Computed values

When the reaction Ru(tmm)(CO)3* → Ru(CH2C(CH)CH2)(CO)3* + H* on Ru(0001) precovered with 7.5 NH per nm² (1.59 nm² cell, tmm: trimethylenemethane) is calculated with RPBE//rev-vdW-DF2, the energy of the activated complex relative to the reactant in the gas phase is 0.82 eV and the difference in gas-referenced transition-state energy between the covered and clean surfaces (covered − clean) is 1.30 eV. When HCOOH* → HCOO* + H* on ethylbenzene-precovered Mo(110) (1.7 molecules/nm²) (1.75 nm² cell, PhEt: ethylbenzene) is calculated with rev-vdW-DF2 (remark: this method missed its lab check on clean surfaces' barriers; the search may have missed a lower arrangement of the layer; any barrier to entering the layer is left out), the energy of the activated complex relative to the reactant in the gas phase is -1.14 eV. We ran rev-vdW-DF2 on the reaction HCN* → CH* + N* on Rh(111) precovered with 2.0 CN per nm² (1.01 nm² cell) (remark: this method missed its lab check on clean surfaces' barriers; any barrier to entering the layer is left out) and found that its energy of the activated complex relative to the reactant in the gas phase is -0.62 eV.